Computed values

a-InGaZnO₄ (6.9 OH/nm²), band of the O-H stretch of hydrogen-bonded OH bonded to Hf and In (one mode per cell) at the reacting site before the step O-HfCl3* + H2O → O-HfCl2(OH)* + HCl (earlier: HfCl4 binds at O-H and loses Cl as HCl), in-plane cell area of 1.2 nm²
functional: rev-vdW-DF2
remark: one small patch, and a learned potential made the glass; other bonds also changed, which the equation doesn't show
mean bond length ⟨r⟩ of the stretching bonds: 1.040 Å